Calculated properties

PBEsol+DMFT gives orthorhombic TaMnNi5Rh (space group Pmmm) a maximum dynamically screened moment of a d shell in the paramagnetic state of 3.660 Bohr magnetons and a largest instantaneous d-electron local moment of 3.800 Bohr magnetons. r2SCAN+D3(BJ)-ATM gives HfZrB4 (space group P6/mmm) (-1% biaxial strain in the (10-10) plane) a density of states within about 0.2 eV of the Fermi energy of 0.097 states/eV per atom, a strain energy of 4.036 meV atom⁻¹ and an avg. in-plane stress (+ = tension) of -6.596 GPa. HISS gives tetragonal MgPd5Ga2 (space group I4/mmm) (with the lattice vectors of MgPd5Cd2) a density of states within about 0.2 eV of the Fermi energy of 0.296 states/eV per atom. PET-OMAD-S (machine-learned potential) predicts that orthorhombic Ba3Sr3Zn2CdIn3 (space group Imm2) (remark: without LO-TO splitting) has a maximum zone-center phonon frequency (no LO-TO splitting) of 109 cm^-1. r²SCAN gives rhombohedral Pt3AuSn8 (space group R-3) (1.5 GPa) a volumetric strain of -1.572 %. TASK gives tetragonal CsNaMnCl4Br2 (space group I-4m2) a maximum local spin moment of 3.399 Bohr magnetons. PBEsol predicts that tetragonal Ag6CdGe (space group P4/mmm) has a computed VBM–CBM gap of 0.0 eV. r2SCAN+rVV10 gives Ti2Nb4Ni9 (space group C2/m) (remark: doubtful: it includes the strain energy of another functional's geometry) a ΔE relative to the Cm configuration of 3.399 meV atom⁻¹. r2SCAN+SOC predicts that tetragonal LaMnGe (space group P4/nmm) (+2% uniaxial deformation along [001], cell otherwise fixed) has a net spin moment of 1.0 μ_B/atom. HSE06 predicts that rhombohedral Sn6NO (space group R-3) has a volume per atom of 21 Å³/atom. PBEsol gives tetragonal V2MoAl (space group P42/mmc) (uniaxially strained by -1% along [110]) a volume per atom of 14 Å³/atom. AM05 gives Hf2TiMoN2 (space group Amm2) a density of states within about 0.2 eV of the Fermi energy of 0.538 states/eV per atom. r²SCAN gives tetragonal RbMgAs (space group P4/nmm) a hole eff. mass (directional harmonic avg.) of 0.655 m0, a Hill-averaged shear modulus GH of 17.65 GPa, a Young's modulus (Voigt–Reuss–Hill average) of 43.36 GPa, an elastic modulus C11 of 68.08 GPa and an elastic modulus C12 of 8.62 GPa. r²SCAN predicts that cubic BaZrO3 (space group Pm-3m) (-3% biaxial strain in the (110) plane, other dimensions held) has a hole eff. mass (directional harmonic avg.) of 1.261 m0, a strain energy of 35.52 meV atom⁻¹ and an avg. in-plane stress (+ = tension) of -13.71 GPa. r²SCAN predicts that Au3AlSbAs (space group P21/m) (remark: doubtful: it includes the strain energy of another functional's geometry) has a heat of formation of 0.0 eV atom⁻¹. PBEsol gives orthorhombic Lu2Co3NiSi4 (space group C222) a volume per atom of 14 Å³/atom. r²SCAN gives monoclinic Cu4AgSn (space group C2) a density of 9.396 g cm⁻³, a mean NN distance of 2.612 Å, an a-axis length of 8.017 Å, a b-axis lattice constant of 4.766 Å, a lattice parameter c of 5.261 Å and an angle between the a and c axes of the conventional cell of 122.3 deg. GLLB-SC gives tetragonal BeCd3S4 (space group I-42m) a computed VBM–CBM gap of 3.1 eV. PBEsol+D3(BJ) gives rhombohedral C4F6 (space group R-3m) (+2% equibiaxial strain in (0001)) a strain energy of 1.489 meV atom⁻¹ and an avg. in-plane stress (+ = tension) of 0.925 GPa. HSE06 predicts that trigonal MgHg5SeTe5 (space group P3m1) has a computed VBM–CBM gap of 0.2 eV. PET-MAD-S 1.6 (machine-learned potential) predicts that cubic Na9NTe3 (space group Pm-3m) has a Hill-averaged shear modulus GH of 15.67 GPa, a Young's modulus (Voigt–Reuss–Hill average) of 38.36 GPa, an elastic modulus C11 of 40.84 GPa, an elastic modulus C12 of 14.33 GPa, an elastic modulus C44 of 17.52 GPa and a Voigt-Reuss-Hill Poisson ratio ν_VRH of 0.224. SCAN+rVV10 predicts that cubic CaInCl6 (space group Fm-3m) has a density of states within about 0.2 eV of the Fermi energy of 1.127 states/eV per atom. HSE06 predicts that Ti3HfCN3 (space group P4/mmm) has a volume per atom of 10 Å³/atom. r2SCAN0 predicts that tetragonal Ag2ZnSiO4 (space group I-4) has a 589 nm reflectivity of 8.589 %, an index of refraction n for 589 nm light of 1.829, an imaginary part of the refractive index at 589 nm of 0.000, an index of refraction n for 193 nm light of 2.000 and an imaginary part of the refractive index at 193 nm of 0.279.